Computed values

compound & space group & case & functional & remark & work function Φ [eV] & measured \\
\hline
tetragonal molybdenum monoboride(110) surface & - & 6.6 Å film & PBEsol & - & 4.77 & - \\
CaLi₂ & - & slab model of the (101̄0) surface, about 11 Å thick & PBE & - & 2.81 & - \\
Ti₂WSSe₅ & - & 2D sheet & PBE & - & 5.67 & - \\
O3-type sodium cobalt oxide(112̄0) surface & - & 7.2 Å film & PBE & - & 3.38 & - \\
RuIr(001) surface & Pmmn, No. 59 & 14.2 Å film & PBE & - & 4.75 & - \\
PtPdCo₂(110) surface & Pmmm, No. 47 & 4.4 Å film & PBE & - & 5.11 & - \\
AgCu2Sn & P-6m2 & (11-20) surface, 4.1 Å film & rev-vdW-DF2 & doubtful & 4.52 & - \\
LiMg2 & R32 & (10-10) surface, 9.5 Å film & LDA & - & 2.73 & - \\
ZnGePAs(112̄0) surface & R3m, No. 160 & 5.9 Å film & PBEsol & - & 5.25 & - \\
Ag₃SnP₇(010) surface & P2₁/m, No. 11 & 5.5 Å film & PBEsol & - & 5.31 & - \\
Pt3Se4Te2 & P3m1 & sheet, 1 layer & LDA & doubtful & 5.08 & - \\
TaSn₂S₃Se₃ & Cm, No. 8 & 2D sheet, 1 layer & PBE+D3(BJ) & doubtful & 5.37 & - \\
PtNiGa2 & P4/mmm & (110) surface, 6.4 Å film & PBE & - & 4.68 & - \\
TaNb₂Ru₉(0001) surface & P3̄m1, No. 164 & 13.3 Å film & PW91 & - & 4.41 & - \\
Pd₃P(010) surface & Pnma, No. 62 & 3.7 Å film & r²SCAN & - & 4.55 & - \\
face-centered cubic ruthenium metal(110) surface & - & 5.4 Å film & PBE & - & 4.60 & Ru (hexagonal close packed, P63/mmc): work function 4.71 eV \\